First-principles data

| crystal | space group | functional | magnetic moment [μB per atom] |
|---|---|---|---|
| K3BeF5 | Fm-3m | r2SCAN+rVV10 | 0.00 |
| MnMo$_{2}$O$_{4}$ | P2/m | r2SCAN+U | 0.00 |
| AlH$_{6}$Li$_{2}$Na | P$\bar{3}$ | r2SCAN | 0.00 |
| C$_{2}$LiNSr | P1 | r2SCAN | 0.00 |
| CoMnN$_{2}$ | I$\bar{4}$2d | r2SCAN | 0.00 |
| cubic O$_{3}$SnTi | - | PBE | 0.00 |
| Ba4Mg2Fe2O11 | Amm2 | r2SCAN | 0.00 |
| BiPd$_{3}$ | Pmma | r2SCAN | 0.00 |
| τ-boride B$_{6}$Hf$_{3}$Ni$_{20}$ | - | r2SCAN | 0.00 |
| AuCu$_{2}$Sn | Pmmn | r2SCAN | 0.00 |
| InO$_{4}$V | I$\bar{4}$ | PBE | 0.00 |
| NaGaS2 | Pna21 | PBE | 0.00 |
| Ga$_{2}$Li$_{2}$PbSn | P6$_{3}$mc | PBE | 0.00 |
| AsI$_{3}$ | P$\bar{1}$ | r2SCAN+D4 | 0.00 |
| B$_{3}$Co$_{4}$Mn$_{5}$ | Amm2 | r2SCAN | 1.81 |
| AuRb$_{3}$Te | Cmcm | r2SCAN+rVV10 | 0.00 |